First-principles data

compound	symmetry	system	functional	remark	result
tetragonal Cu2GaLuS4	#82	-	DFT (PBEsol)	-	elastic constant C33 108.8 GPa; elastic constant C44 19.33 GPa; Poisson's ratio (Hill average) 0.397; longitudinal speed of sound in a polycrystal 4.460 km/s; transverse speed of sound in a polycrystal 1.844 km/s; elastic Debye temperature 229.3 K
rhombohedral B2O6PbSi	#148	-	MACE-MPA-0 (machine-learned potential)	-	elastic constant C44 43.89 GPa; Poisson's ratio (Hill average) 0.301; longitudinal speed of sound in a polycrystal 6.462 km/s; transverse speed of sound in a polycrystal 3.450 km/s; elastic Debye temperature 522.1 K
Mg2Cd2STe3	Cm	-1.2% biaxial strain in the (001) plane	PET-MAD-S 1.6 (machine-learned potential)	-	energy relative to the unstrained cell 1.479 meV/atom; mean in-plane stress, positive in tension -0.631 GPa
Ag2SiSe3	P21/c	-2.4% uniaxial strain along [010]	DFT (r2SCAN)	without LO-TO splitting	highest zone-center phonon 463 cm-1
Ti4C3N	Cmmm	-	MACE-MPA-0 (machine-learned potential)	-	formation energy -1.12 eV/atom
monoclinic CGe4	#12	-	GFN1-xTB (tight binding)	-	bulk modulus 87 GPa
tetragonal Ga2GeSe	#122	-	HSEsol+SOC	-	theoretical band gap 1.13 eV
Hf2CSe	R-3m	-	DFT (PBEsol)	doubtful	Drude plasma energy (along c) 1.153 eV; resistivity times mean free path, ρλ (mean over directions) 30.26 10⁻¹⁶ Ω m²; resistivity times mean free path, ρλ (along c) 111.7 10⁻¹⁶ Ω m²